{"formula": "In2IrMg3La3", "sg": "#189", "xc": "r2SCAN meta-GGA", "Mg NQCC (absolute value) [MHz]": 1.32, "highest NQR transition frequency for Mg [MHz]": 0.394, "electric field gradient (EFG) V_zz at indium nuclei [×10²¹ V/m²]": -10.6, "EFG asymmetry parameter η at the In site": 0.00, "In NQCC (absolute value) [MHz]": 197, "highest NQR transition frequency for In [MHz]": 32.8}
{"formula": "Ba3SbO", "sg": "#63", "xc": "r2SCAN+rVV10", "O NQCC (absolute value) [MHz]": 0.336, "highest NQR transition frequency for O [MHz]": 0.095}
{"formula": "Cr2CoRh", "sg": "I4/mmm", "xc": "r2SCAN meta-GGA", "Co NQCC (absolute value) [MHz]": 71.8, "highest NQR transition frequency for Co [MHz]": 15.2, "electric field gradient (EFG) V_zz at rhodium nuclei [×10²¹ V/m²]": -1.53, "EFG asymmetry parameter η at the Rh site": 0.46}
{"formula": "NbTa2P", "sg": "#63", "xc": "r2SCAN meta-GGA", "Nb NQCC (absolute value) [MHz]": 38.4, "highest NQR transition frequency for Nb [MHz]": 6.18, "electric field gradient (EFG) V_zz at phosphorus nuclei [×10²¹ V/m²]": 2.18, "EFG asymmetry parameter η at the P site": 0.53}